Calculated properties

* Cu in Fm-3m, cleavage through a sheet of Sc on Cu sites in the (100) plane, 3.92 Sc per nm² or 1 per 4 primitive cells of the plane, neutral cell, cut between atomic planes 1.79 Å apart: r2SCAN+rVV10 on r2SCAN geometries (remark: not checked against measurements) change in the rigid work of separation per Sc atom (from the pure crystal's) -0.19 eV, peak traction (in rigid separation, estimated at r2SCAN's peak opening) 23.4 GPa, relative change in the peak traction (from the pure crystal's, estimated at r2SCAN's peak opening) -7.2 %